Simulation summary

Within r2SCAN+rVV10, SrCa3Te4 in Cmmm (calculated at 600 K) is found to have a median mean free path of heat-carrying phonons of 23 nm, a median heat-carrier speed of 2.0 km s⁻¹ and a τ_median of heat-conducting phonons of 10 ps.
Valence-band holes in Bi2S6O21 in P-1 was studied in r2SCAN with spin–orbit coupling (remark: The holes are so heavy that they may hop rather than move in bands, which the calculation assumes), where its largest ratio of power factor to scattering time at 300 K equals 0.74 ×10¹⁰ W/(m K² s), its largest ratio of power factor to scattering time at 600 K equals 1.3 ×10¹⁰ W/(m K² s) and its largest ratio of power factor to scattering time at 900 K equals 1.6 ×10¹⁰ W/(m K² s).
Within r2SCAN+rVV10, BaMnSiSe4 in P2_1/m (calculated at 300 K) is found to have a cubic force at classical thermal amplitudes (% of harmonic) of 19, a four-phonon share of heat-carrying phonon scattering in per cent of 20 and a percentage contribution of tunneling to thermal conductivity of 19.
Within r2SCAN meta-GGA, V9S8 in P1 (remark: may be too low, without LO-TO splitting) is found to have a maximum phonon frequency of 401 cm-1.
Within r2SCAN+U, PdCrSbO6 in P4_2nm is found to have a Pd c-axis RMS displacement at 298 K of 0.043 angstrom, a r.m.s. amplitude of thermal vibration of Pd transverse to the c-axis at T = 298 K of 0.048 angstrom, a Cr c-axis RMS displacement at 298 K of 0.048 angstrom, a r.m.s. amplitude of thermal vibration of Cr transverse to the c-axis at T = 298 K of 0.055 angstrom, a Sb c-axis RMS displacement at 298 K of 0.045 angstrom and a r.m.s. amplitude of thermal vibration of Sb transverse to the c-axis at T = 298 K of 0.051 angstrom.
BaMnB2O5 in P2_1/c (calculated at 300 K) was studied in r2SCAN+U, where its upper cut-off frequency enclosing 50% of the integrated spectral thermal conductivity κ(ω) for 100 nm grains equals 52 cm-1 and its upper cut-off frequency enclosing 90% of the integrated spectral thermal conductivity κ(ω) for 100 nm grains equals 153 cm-1.
TiP2O6F2 in P-3m1 was studied in r2SCAN+rVV10, where its average volume per atom equals 12 Å3/atom.
Within r2SCAN meta-GGA, Sr3CaPtO6 in R-3c is found to have a highest polar LO phonon frequency of 612 cm-1.